First-principles data

PBEsol run on HfSb2 [I4/mcm], Ti substituting for Hf, 1 in 8 finished: substitution energy E_sub = 0.09 eV
PBEsol run on Al2ZrO5 [Cmcm] finished: formation energy from the elements = -3.16 eV atom⁻¹
HSEsol run on Mg4Pt2InAl [P-6m2], (11-20)-oriented surface, 4.5 Å slab (remark: doubtful: it includes the strain energy of another functional's geometry) finished: E_surf = 1.12 J/m^2
r2SCAN run on LaPt4Ga6 [P-6m2], gold incorporated on the platinum sublattice (8-fold site), 1 of 12 replaced finished: N(E) within ~0.4 eV of EF = 0.339 states/eV per atom